PBE+D3(BJ) run on Sb2Se3 (antimony selenide) in Pnma, 2D sheet, 3-layer-thick film finished: mean nearest-neighbor separation = 2.682 Å, vertical distance between the top and bottom atoms = 17.07 Å, average interlayer distance d = 5.915 Å
PBE run on Ga1 In1 P1 Sb1 in R3m, (11-20) slab, 8.6 Å thick finished: mean nearest-neighbor separation = 2.534 Å, film thickness measured between the outermost atomic centers = 7.735 Å, shortest interatomic contact = 2.398 Å
PBE run on Be1 Fe1 Ni2 in P4/mmm, (110) slab, 7.2 Å thick finished: mean nearest-neighbor separation = 2.290 Å, film thickness measured between the outermost atomic centers = 5.345 Å, shortest interatomic contact = 2.204 Å
PBE run on CdSnO3 (cadmium metastannate) in Pnma, (001) slab, 5.6 Å thick finished: mean nearest-neighbor separation = 2.085 Å, film thickness measured between the outermost atomic centers = 4.633 Å, shortest interatomic contact = 1.992 Å
PBEsol run on Al1 Ru2 Ti1 in P4/mmm, (110) slab, 8.5 Å thick finished: mean nearest-neighbor separation = 2.560 Å, film thickness measured between the outermost atomic centers = 6.408 Å, shortest interatomic contact = 2.531 Å
PBEsol run on Zr2InC MAX phase in P63/mmc, (10-10) surface, 5.8 Å film finished: mean nearest-neighbor separation = 2.429 Å, film thickness measured between the outermost atomic centers = 6.330 Å, shortest interatomic contact = 2.193 Å
PBE run on zinc-blende AlP in F-43m, (110) surface, 11.7 Å film finished: mean nearest-neighbor separation = 2.357 Å, film thickness measured between the outermost atomic centers = 10.10 Å, shortest interatomic contact = 2.332 Å
PBE run on AgPdAl2 in Fm-3m, (110) surface, 11.1 Å film finished: mean nearest-neighbor separation = 2.645 Å, film thickness measured between the outermost atomic centers = 9.506 Å, shortest interatomic contact = 2.558 Å
r2SCAN+D3(BJ) run on Hf1 S2 Ta1 Te2 in P2/m, 2D sheet, 1L finished: mean nearest-neighbor separation = 2.596 Å, vertical distance between the top and bottom atoms = 3.792 Å, unit-cell edge length a = 3.619 Å, cell parameter along the b axis = 6.311 Å
PBE run on Na2 Nb1 O6 Ta1 in R-3, (11-20) slab, 8.3 Å thick finished: mean nearest-neighbor separation = 1.996 Å, film thickness measured between the outermost atomic centers = 7.626 Å, shortest interatomic contact = 1.772 Å
PBEsol run on Al3 In1 N6 Sc2 in P31m, (10-10) slab, 14.8 Å thick finished: mean nearest-neighbor separation = 1.923 Å, film thickness measured between the outermost atomic centers = 13.48 Å, shortest interatomic contact = 1.814 Å
r2SCAN run on anhydrite (CaSO4) in Cmcm, (001) surface, 14.0 Å film finished: mean nearest-neighbor separation = 1.617 Å, film thickness measured between the outermost atomic centers = 12.89 Å, shortest interatomic contact = 1.457 Å